Simulation summary

At the r²SCAN level, a neutral vacancy on the Ag sublattice (14-fold site) in SrAg8Ga4 [#12] (26-atom cell, μi = μi(pure element)) shows a formation energy E_f of 0.51 eV.
At the PBEsol+D3 level, a neutral In interstitial in InGa3As4 [#6] (32-atom cell, μi = μi(pure element)) (remark: doubtful: it includes the strain energy of another functional's geometry) shows a formation energy E_f of 1.98 eV.